First-principles data

We ran LDA on r²SCAN+rVV10 geometries on a freestanding ZnO thin film with (10-10) orientation and 6 cation layers derived from the wurtzite structure (P63mc) (2×1 cell, bare, 1 Ga on Zn sites and 1 N on O sites per 34 Å² cell, dopants in the outermost cation layer) (remark: not checked against measurements) and found that its solution energy (taking up β-Ga2O3 and NH3 and giving off wurtzite ZnO and H2O) is 0.697 eV per Ga and its change on doping in the vacuum-level step (face near the dopants minus far face) is -0.31 eV.